Computed values

NiPd (R-3m), (11-20) surface, 5.3 Å film; LDA; surface formation energy 2.3 J/m^2
ScAgGe (P-62m), (10-10) surface, 15.7 Å film; PET-MAD-S 1.6 (machine-learned potential); surface formation energy 1.5 J/m^2
monoclinic NaSc2AgO4(010) surface (C2/m), 6.4 Å film; PBEsol; surface formation energy 1.2 J/m^2
hexagonal InVC2(10-10) surface (P63mc), 8.9 Å film; PBEsol; surface formation energy 1.7 J/m^2
tetragonal ordered Cd0.6Hg0.4Te(100) surface (I-4m2), 9.2 Å film; PBEsol; surface formation energy 0.2 J/m^2
SnGe2SeTe2 (P3m1), (11-20) surface, 8.4 Å film; PET-OMAD-S (machine-learned potential); surface formation energy 0.3 J/m^2
orthorhombic Ti3MoN2(010) surface (Imm2), 4.1 Å film; optB88-vdW (remark: doubtful: it includes the strain energy of another functional's geometry); surface formation energy 2.0 J/m^2
L10 CoPt(101) surface, 13.1 Å film; WC (remark: doubtful: it includes the strain energy of another functional's geometry); surface formation energy 2.0 J/m^2
B2 ScRh(110) surface (Pm-3m), 9.0 Å film; MACE-MPA-0 (machine-learned potential); surface formation energy 1.5 J/m^2
rhombohedral CdGa4As4S(11-20) surface (R3m), 4.0 Å film; r2SCAN; surface formation energy 0.5 J/m^2
orthorhombic CoNiSi2(110) surface (Pmc21), 8.2 Å film; SevenNet-0 (machine-learned potential); surface formation energy 1.3 J/m^2
monoclinic ordered GeSe0.5Te0.5(010) surface (Cm), 8.1 Å film; LDA (remark: doubtful: it includes the strain energy of another functional's geometry); surface formation energy 0.5 J/m^2
C54 TiSi2 (Fddd), (100) surface, 5.9 Å film; PBE (remark: doubtful: it includes the strain energy of another functional's geometry); surface formation energy 2.1 J/m^2
monoclinic Sn2Si3CGe4(010) surface (Cm), 3.9 Å film; PW91 (remark: doubtful: it includes the strain energy of another functional's geometry); surface formation energy 0.6 J/m^2
AlTaO4 (I41md), (110) surface, 6.9 Å film; r2SCAN; surface formation energy 1.4 J/m^2
tetragonal TiHfCN(110) surface (P4/mmm), 4.5 Å film; r2SCAN (remark: doubtful: it includes the strain energy of another functional's geometry); surface formation energy 1.6 J/m^2
orthorhombic TiGeSi(010) surface (Fdd2), 4.3 Å film; PBEsol; surface formation energy 1.8 J/m^2
orthorhombic PtNiGe(100) surface (Pmmn), 5.6 Å film; MACE-MPA-0 (machine-learned potential); surface formation energy 1.1 J/m^2
tetragonal RhNiAs(100) surface (P4/nmm), 5.3 Å film; PET-MAD-S 1.6 (machine-learned potential); surface formation energy 1.6 J/m^2
Mg2SnO4 (Pbam), (100) surface, 5.2 Å film; PBE; surface formation energy 1.4 J/m^2
PbMgSeTe (R3m), (11-20) surface, 6.4 Å film; PBE; surface formation energy 0.4 J/m^2
orthorhombic HfSnO4(010) surface (Cmmm), 6.8 Å film; PBEsol; surface formation energy 1.1 J/m^2
trigonal ordered Cd0.5Hg0.5S(11-20) surface (P3m1), 6.2 Å film; rev-vdW-DF2; surface formation energy 0.4 J/m^2
WZ InP(10-10) surface, 14.2 Å film; PET-OMAD-S (machine-learned potential); surface formation energy 0.6 J/m^2; vs observed: InP (F-43m): surface energy 0.86 J/m² ((110) face, fracture surface energy)